First-principles data

crystal, symmetry, case, method, remark, result
α-Ga2O3, -, gold atom occupying a gallium lattice site (Au_Ga), HSE06, -, PL band width W(300 K) for hole capture by the 0 state 0.68 eV
zinc-blende AlP, F-43m, molybdenum interstitial (Mo_i), DD-RSH-CAM, a lower state may be missing; this method missed its lab check on levels, PL band width W(300 K) for hole capture by the 0 state 0.27 eV
alpha-Al2O3, R-3c, vanadium atom occupying an aluminum lattice site, DD-RSH-CAM, this method missed its lab check on levels, PL band width W(300 K) for hole capture by the -1 state 0.81 eV
monoclinic As2Se3, P21/c, "bromine atom occupying a selenium lattice site (Br_Se), 4e Wyckoff site, 2 As neighbours, mean distance 2.43 Å", DD-RSH-CAM, this method missed its lab check on levels, PL band width W(300 K) for hole capture by the 0 state 0.38 eV
c-BN, -, arsenic atom occupying a nitrogen lattice site (As_N), HSE06, -, "spectral width of the emission at T = 300 K (e⁻ capture, initial q = +1) 0.76 eV"
tetragonal BaTiO3, P4mm, Rh on Ti's site, HSE06, the perfect host is probably unstable at 0 K; a charge may not be stable, "spectral width of the emission at T = 300 K (e⁻ capture, initial q = 0) 0.65 eV"
zinc-blende GeSi, F-43m, Ta on Si's site, DD-RSH-CAM, -, "spectral width of the emission at T = 300 K (e⁻ capture, initial q = +1) 0.17 eV"
monoclinic HfO2, P21/c, tungsten interstitial (W_i), HSE06, a lower state may be missing; this method missed its lab check on levels, PL band width W(300 K) for hole capture by the +2 state 0.60 eV